- monoclinic Ta3VS10 in Pm, #6: rVV10 calculated band-gap energy 0.58 eV
- (010)-oriented orthorhombic Y6RhZn5 surface in Cmmm, #65, 22.2 Å thick layer: HSE06 calculated band-gap energy 0.00 eV
- (010)-oriented orthorhombic Y2SSe2 surface in Immm, #71, 11.2 Å thick layer: HSE06 calculated band-gap energy 2.26 eV
- (001)-oriented delta-NbNi3 surface, 4.5 Å thick layer: HSE06 calculated band-gap energy 0.00 eV